## Σ5 (310)[001] symmetric tilt grain boundary in rutile SnO2
r²SCAN results
remark: not checked against measurements
W_sep: 1.94 J/m^2

## Al3Sc in Pm-3m, free-standing 0.43 nm thick (110) film, 3 atomic layers, both faces Al-terminated
r²SCAN results
remark: this method missed its lab check on elements' work functions; magnetic here, unlike the bulk, perhaps spuriously
work function: 4.28 eV